{"compound": "CsLiTe", "space_group": "P-6m2", "method": "PBEsol+D3(BJ)", "lowest ω_opt(Γ) (< 0 if imaginary) [cm⁻¹]": 74.18}
{"compound": "Sn3SiO8", "space_group": "C2", "method": "vdW-DF2", "formation energy per atom [eV per atom]": -1.77}
{"compound": "Sn2InTe3", "space_group": "P-3m1, #164", "method": "DFT-HSE06", "calculated E_g [eV]": 0.00}
{"compound": "AlGa2InAs4", "space_group": "Cm, #8", "system": "in the InGa2AlP4 lattice", "method": "DD-r2SCANH", "calculated direct gap E_g,dir [eV]": 2.194}
{"compound": "Pd2PtSi4", "space_group": "R-3m, #166", "system": "external pressure of 3 GPa", "method": "DFT-r2SCAN", "remark": "without LO-TO splitting", "highest-frequency Γ mode without LO–TO splitting [cm⁻¹]": 350}
{"compound": "Zn3CdMg2O6", "space_group": "P3m1, #156", "system": "(10-10)-plane biaxial strain: +1.6%", "method": "DFT-r2SCAN", "lowest ω_opt(Γ) (< 0 if imaginary) [cm⁻¹]": 57.62, "ε_∞ (isotropic average)": 4.307, "long-wavelength refractive index n_∞ averaged over polarisation directions": 2.075}
{"compound": "ordered Si0.5Ge0.5", "space_group": "P-6m2, #187", "method": "DFT-r2SCAN", "mass density [g/cm3]": 3.924, "mean NN distance [angstrom]": 2.389, "lattice parameter a [angstrom]": 3.913, "c-axis lattice parameter [angstrom]": 12.85, "⟨d_NN⟩ (Si site, 4-fold coordination) [angstrom]": 2.394}
{"compound": "Ba6PtAg", "space_group": "Amm2", "method": "DFT-PBEsol", "DOS near E_F (about ±0.2 eV) [states/eV per atom]": 1.048}
{"compound": "In4N2PAs", "space_group": "I-4, #82", "system": "(001)-plane biaxial strain: -1.5%", "method": "optB88-vdW", "volume [A^3/atom]": 20.9}
{"compound": "YCd2SbO6", "space_group": "R3, #146", "system": "in the Cd2YBiO6 lattice", "method": "DFT-PBEsol", "lowest ω_opt(Γ) (< 0 if imaginary) [cm⁻¹]": 79.80, "ε_∞ (isotropic average)": 4.796, "long-wavelength refractive index n_∞ averaged over polarisation directions": 2.190, "signed birefringence (n_ε − n_ω)": -0.057}
{"compound": "MgHg2Se2Te", "space_group": "Immm, #71", "method": "SevenNet-0 (machine-learned potential)", "lowest ω_opt(Γ) (< 0 if imaginary) [cm⁻¹]": -43.06}
{"compound": "MoVTi2C4", "space_group": "P2/m, #10", "method": "r2SCAN-L", "DOS near E_F (about ±0.2 eV) [states/eV per atom]": 0.406}